Computed values

With PBEsol, we obtain for Cs2HgCl4 [P21] (+1.6% biaxial strain in the (010) plane, other dimensions held) a strain energy per atom of 0.842 meV atom⁻¹ and a ⟨σ_∥⟩ (tension positive) of 0.318 GPa.
Calculations on GeSi₂N₄ [Pm, #6] (uniaxial strain ∥ [100]: +1.6%, transverse dimensions constant) with GFN1-xTB (tight binding) yield a strain energy per atom of 2.171 meV atom⁻¹ and an axial stress under uniaxial loading (tensile positive) of 3.719 GPa.